Hf2Nb2Zn (No. 139), (110) slab, film thickness 9.4 Å; vdW-DF-C09 (remark: doubtful: it includes the strain energy of another functional's geometry); surface energy γ: 2.36 J/m^2
Ni3Cu (No. 12), Cd_{Cu}, 1/9 substitution; r2SCAN; a-axis length: 4.315 Å; lattice constant b: 2.487 Å; cell parameter along the c axis: 8.273 Å; mean distance between the dopant and its 12 nearest neighbours: 2.566 Å; change in average atomic volume: 2.041 %
Zr2NbPd (No. 123); PBEsol; lowest optical-branch frequency at the BZ center (negative for an imaginary mode): 115.5 cm⁻¹
wolframite InNbO4, Cd_{Nb}, 1/4 substitution; r2SCAN; calculated largest eigenvalue gap in the neighborhood of the Fermi level: 2.830 eV; calculated highest occupied to lowest unoccupied eigenvalue gap: 0.234 eV
Fe2AlGe (No. 123), Zn_{Fe}, 1/16 substitution; PBEsol (remark: doubtful: two programs disagree under PBEsol); net spin magnetization integrated over the cell: 0.000 Bohr magnetons
Ir3Ni4 (No. 139), Ru_{Ir} (next to 8 Ir and 4 Ni), 1/15 substitution; HSE06; DOS within ~0.4 eV of E_F: 0.798 states/eV per atom
Pt4Ag (No. 166), (10-11) slab, film thickness 7.2 Å; BEEF-vdW (remark: doubtful: it includes the strain energy of another functional's geometry); surface energy γ: 1.64 J/m^2
In5Al2P4Sb3 (No. 8), V_{In}^× (site 1 of 5), 42 atoms per supercell, pure elements as reference; r2SCAN; defect formation energy: 1.90 eV
Sc2PdZn6 (No. 12), (100) slab, film thickness 9.0 Å; r2SCAN; avg. NN distance r_NN: 2.547 Å; film thickness t from the outermost nuclear positions: 7.274 Å; shortest nearest-neighbor distance: 2.450 Å
Sc8Pt4Cu2ZnCd (P2/m); HSE06; calculated band-gap energy: 0.00 eV
Sc5TiIn6 (No. 71), (001) slab, film thickness 13.3 Å; HISS; DOS within ~0.2 eV of E_F: 0.379 states/eV per atom; spin polarization ratio near the Fermi energy: 0.13 %; largest atomic spin magnetic moment: 1.687 Bohr magnetons
TiNiAg (I4mm), Zn substituting for Ni, 1 in 9; PBEsol; DOS within ~0.4 eV of E_F: 0.549 states/eV per atom
CrN2 (P-6m2); PBEsol+DMFT; calculated band-gap energy: 0.79 eV
Ca2MgInO (No. 123); r2SCAN; volume per atom: 20.8 Å^3/atom
Zr6O3N (No. 146); HSE06; DOS within ~0.4 eV of E_F: 0.297 states/eV per atom
Ti5In6 (No. 71); PBEsol; bulk modulus B: 97 GPa